DFT results

Sr3PtN2S2 in No. 6 | r2SCAN | total magnetic moment per atom: 0.00 μB/atom
SnV2O5 in C2/c | r²SCAN+U | shear modulus: 90 GPa | modulus of elasticity: 233 GPa
Ca2MnNbO6 in No. 1 | r2SCAN | bulk modulus K: 163 GPa
HfMn2B4 in No. 71 | r2SCAN | total magnetic moment per atom: 0.69 μB/atom
CuFeO(OH)2F in P21/m | r²SCAN+U+rVV10 | shear modulus: 30 GPa | modulus of elasticity: 78 GPa
CuRuO5 in No. 18 | r²SCAN+rVV10 | total magnetic moment per atom: 0.00 μB/atom
Y2Fe2O5F2 in No. 141 | HSE06 | calculated minimum vertical gap between the valence and conduction bands: 2.39 eV
AcFe2Ge2 in No. 139 | PBEsol | shear modulus: 63 GPa | modulus of elasticity: 158 GPa